KMoPO5Cl (100) surface (P4/nmm, #129), 6.4 Å film | DFT-HSE06 | largest single-site spin moment (m_max) 0.489 μB
Hf4VS9Te (P3m1, #156) | HISS | largest single-site spin moment (m_max) 1.891 μB
monoclinic InVO4 (C2/m, #12), germanium substitutional on oxygen (Ge_O) (site 4 of 5), 1 in 16 | DFT-r2SCAN (remark: doubtful: two programs disagree under PBEsol) | largest single-site spin moment (m_max) 0.756 μB
NaCoF3 (Cmcm), (110) surface, 11.4 Å film | DFT-r2SCAN | largest single-site spin moment (m_max) 2.687 μB
BaRhBiO6 (11-20) surface (P312, #149), 8.1 Å film | BEEF-vdW | largest single-site spin moment (m_max) 0.394 μB
Mn2AuN (11-20) surface (R-3m, #166), 4.3 Å film | HISS | largest single-site spin moment (m_max) 3.820 μB
CoC4N2H4Cl2, 2D form | PBEsol+SOC | largest single-site spin moment (m_max) 2.504 μB | largest orbital moment magnitude on any atom 0.345 μB
MnGeO3 (001) surface (C2/c, #15), 7.7 Å film | DFT-PBEsol (remark: not the ground state) | largest single-site spin moment (m_max) 4.254 μB